Crystal; Space group; System; Functional; Remark; E_f [eV]
lanthanum nickel borocarbide; I4/mmm; neutral point defect Va_C, pure-element reservoirs, 30-atom supercell; DFT-PBE; doubtful: it includes the strain energy of another functional's geometry; 0.9
ScIn₃O₆; R3; neutral point defect Inᵢ, pure-element reservoirs, 30-atom supercell; DFT (LDA); doubtful: it includes the strain energy of another functional's geometry; 2.9
half-Heusler AuMnSn; -; neutral point defect Va_Au, pure-element reservoirs, 24-atom supercell; DFT (r2SCAN); -; 1.9
1T-platinum ditelluride; -; neutral point defect Te_Pt, tellurium-rich, 27 atoms/cell; MACE-MPA-0 (machine-learned potential); doubtful: it includes the strain energy of another functional's geometry; 0.9